ligand-exchange pathway from RuF₅ + SiH(CH₃)₃ to RuHF₄ + SiF(CH₃)₃ in the gas phase by ωB97X-D3(BJ) => entropy of reaction at 298 K and 1 bar 3.2 J/(mol K), ΔZPE of reaction -1.0 kJ/mol
ligand-exchange pathway from TaHI₄ + AlH₃ to TaH₂I₃ + AlH₂I in the gas phase by ωB97X-D3(BJ) => entropy of reaction at 298 K and 1 bar 24.2 J/(mol K), ΔZPE of reaction 5.2 kJ/mol
gas-phase ligand exchange Al(CH3CH(CH3)O)(CH3)2 + In(CH3)3 → Al(CH3)3 + In(CH3CH(CH3)O)(CH3)2 by ωB97X-D3(BJ) => entropy of reaction at 298 K and 1 bar -18.8 J/(mol K), ΔZPE of reaction -1.2 kJ/mol
reaction of WBr₅ with CH₃SH to form W(CH₃S)Br₄ and HBr in the gas phase by ωB97X-D3(BJ) => entropy of reaction at 298 K and 1 bar -23.4 J/(mol K), ΔZPE of reaction -3.5 kJ/mol
insertion CuCl(g) + SiHCl(g) → Cu(SiHCl₂)(g) by ωB97X-D3(BJ) => entropy of reaction at 298 K and 1 bar -149.0 J/(mol K), ΔZPE of reaction 10.9 kJ/mol
vapor-phase conversion of RhF₆ to Rh(N(CH₃)₂)F₅ by protonolysis with HN(CH₃)₂ (byproduct HF) by ωB97X-D3(BJ) (remark: spin-contaminated) => entropy of reaction at 298 K and 1 bar -9.3 J/(mol K), ΔZPE of reaction -13.7 kJ/mol
formation of Zr(N(CH₃)₂)3(SiH₃) and HN(CH₃)₂ from Zr(N(CH₃)₂)4 and SiH₄ in the gas phase by ωB97X-D3(BJ) => entropy of reaction at 298 K and 1 bar 22.6 J/(mol K), ΔZPE of reaction 13.9 kJ/mol
gas-phase silylation Hf(N(CH3)2)3Cp + Si2H6 → Hf(N(CH3)2)2(SiH3)Cp + SiH3N(CH3)2 by ωB97X-D3(BJ) => entropy of reaction at 298 K and 1 bar 20.3 J/(mol K), ΔZPE of reaction 3.9 kJ/mol